DFT results

Within DFT-HSE06, CsRbLi4BiSb (Pmm2) is found to have a unit cell dimension a of 4.834 Å, a unit cell dimension b of 7.529 Å, a c-axis lattice parameter of 6.948 Å, a D_calc of 3.789 g/cm³, an average nearest-neighbor distance of 3.002 Å and a shortest center-to-vertex distance in the Rb coordination polyhedron of 3.595 Å.